formula; space group; case; experiment; method; remark; result
CaLi4Sb2; R-3m; -; -; DFT-HSE06; -; "theoretical Eg^dir 2.185 eV; hole effective mass (harmonic mean over directions) 0.278 m₀"
BaTa2As2O11; R-3m; +4.5% shear, axes [1-100] and [11-20]; -; SevenNet-l3i5 (machine-learned potential); -; "E_strained − E_unstrained 5.152 meV per atom; shear stress 2.258 GPa"
Ni5PdAl2; I4/mmm; -; -; EAM (force field); -; "C44 54.31 GPa; Poisson's ratio (Hill) 0.327; speed of sound (longitudinal, polycrystalline) 4.242 km s⁻¹; aggregate shear-wave velocity VS 2.151 km s⁻¹; Debye characteristic temperature from elastic data 306.2 K"
CrAlF6; Fm-3m; -; -; r²SCAN+rVV10; -; theoretical E_gap 3.06 eV
SiH3F2NOS; P-1; at p = 0.5 GPa; -; HSE06+D3; -; atomic volume 13.2 A^3/atom
Nb4Cu; Fmmm; -; -; MACE-MPA-0 (machine-learned potential); -; "G_Hill 43.57 GPa; Young's modulus E in the Hill approximation 119.9 GPa; Poisson's ratio (Hill) 0.376; speed of sound (longitudinal, polycrystalline) 5.108 km s⁻¹; aggregate shear-wave velocity VS 2.277 km s⁻¹; Debye characteristic temperature from elastic data 296.3 K"
Ta2NbW2Al4; C2/m; -; -; DFT-r2SCAN; -; mean first-shell distance at the Al site 2.888 angstrom
MoAl2; P6_422; -; -; EAM (force field); -; atomic volume 16.3 A^3/atom
NiAs-type NbS; P63/mmc; -2.25% uniaxial strain along [11-20]; -; DFT-r2SCAN; -; "near-Fermi-level density of states (DOS, window half-width ≈ 0.2 eV) 0.650 states/eV per atom; mean magnitude of the group velocity on the Fermi surface 5.404 10⁵ m/s; E_strained − E_unstrained 3.819 meV per atom; axial stress under uniaxial loading (tensile positive) -3.653 GPa"
SrZnS2O8; P-3; -; -; DFT-HSE06; -; formation energy -1.97 eV atom⁻¹
Hf5Sb4; I4/m; -; -; DFT (LDA); -; near-Fermi-level density of states (DOS, window half-width ≈ 0.2 eV) 0.936 states/eV per atom
cubic dimagnesium germanide; -; -1% uniaxial strain parallel to [001]; unstrained Mg2Ge (Fm-3m): refractive index 3.9 (at 550 nm, approximate value); DFT-PBEsol; doubtful: the smearing may have much effect on the result; "589 nm reflectivity 52.12 %; n at 589 nm 5.816; optical extinction coefficient at a wavelength of 589 nm 1.460"
SrPbMgH6; P3m1; -; -; DFT-r2SCAN; -; atomic volume 12.4 A^3/atom
Ti2Fe2Co2AlGa; P-4m2; in the Ti2Fe2Ir2AlGa lattice; -; MACE-MPA-0 (machine-learned potential); -; "G_Hill 73.73 GPa; Young's modulus E in the Hill approximation 178.2 GPa; C11 215.2 GPa; C12 22.95 GPa; C13 68.63 GPa; C33 165.7 GPa"
Ta12RhAuSb2; Pmm2; (001) biaxial strain, ε = -0.8%; -; DFT-PBEsol; -; atomic volume 17.3 A^3/atom
YCr4C4; I4/m; -; -; SevenNet-0 (machine-learned potential); -; K0 166 GPa
TaHf2C2; R-3m; -; -; MACE-MPA-0 (machine-learned potential); -; formation energy -0.75 eV atom⁻¹
Ge3Si6C; R3m; (0001) biaxial strain, ε = +2%; -; DFT-r2SCAN; -; "a-axis length 3.836 angstrom; lattice parameter c 45.90 angstrom; mass per unit volume 3.393 g/cm^3; avg. NN distance rNN 2.259 angstrom; minimum first-shell coordination distance d_min of Si 1.908 angstrom; longest Si–neighbour distance in the first coordination sphere 2.394 angstrom"
Ag3VSe4; Ima2; -; -; DFT-PBEsol; -; "near-Fermi-level density of states (DOS, window half-width ≈ 0.4 eV) 0.454 states/eV per atom; spin polarisation near the Fermi level 26.62 %; largest local spin magnetic moment μ_spin 0.559 Bohr magnetons; total-energy difference E − E(ordered P-43m) 139.7 meV per atom"
Ti2Se3; R-3m; +1% uniaxial strain parallel to [11-20]; -; GFN1-xTB (tight binding); -; atomic volume 20.1 A^3/atom
TaW6Ru; P4/mmm; -; -; DFT-HSE06; -; near-Fermi-level density of states (DOS, window half-width ≈ 0.2 eV) 0.524 states/eV per atom
rocksaline MgMoN2; -; (0001) biaxial strain, ε = +3%; -; DFT-PBEsol; -; strain perpendicular to the (0001) plane -0.971 %
Mo3B4; Immm; -; -; DFT-r2SCAN; -; "mass per unit volume 8.178 g/cm^3; avg. NN distance rNN 2.026 angstrom; a-axis length 3.069 angstrom; b-axis length 3.149 angstrom; lattice parameter c 13.91 angstrom; mean first-shell distance at the Mo site 2.360 angstrom"
NiTa2Cl12; P-1; -; -; PBEsol+SOC; -; magnetization M 0.13 μB per atom
HfTiCoIn; P4mm; -1% uniaxial strain parallel to [110]; -; DFT-PBEsol; -; "a-axis length 2.943 angstrom; lattice parameter c 7.734 angstrom; mass per unit volume 9.916 g/cm^3; avg. NN distance rNN 2.673 angstrom; minimum first-shell coordination distance d_min of Co 2.526 angstrom; longest Co–neighbour distance in the first coordination sphere 2.943 angstrom"
PbNbNO2; P4/mmm; at p = 12 GPa; -; DFT-HSE06; -; theoretical E_gap 0.45 eV
Mg2BeCd3Te6; P3m1; -1.5% biaxial strain parallel to (0001), zero out-of-plane strain; -; DFT-PBEsol; -; CBM effective mass 0.12 m₀
C18H14N2O2Te2; P21/c; -; -; DFT-r2SCAN; doubtful; hole effective mass (harmonic mean over directions) 3.209 m₀
body-centered tetragonal niobium(IV) oxide; I4_1/a; -; -; PBEsol+DMFT; -; "largest long-lived d-shell local moment in the paramagnetic state 0.030 Bohr magnetons; largest instantaneous d-shell magnetic moment 1.397 Bohr magnetons"
Ca2SeF2; P-3m1; -; -; DFT (LDA); -; CBM effective mass 0.57 m₀
Nb4Ga3Al; Pmm2; -; -; optB86b-vdW; -; near-Fermi-level density of states (DOS, window half-width ≈ 0.2 eV) 0.283 states/eV per atom
BaMg6Ag4; P-6m2; -; -; MACE-MPA-0 (machine-learned potential); without LO-TO splitting; highest phonon wavenumber at q = 0 (without LO–TO splitting) 227 cm⁻¹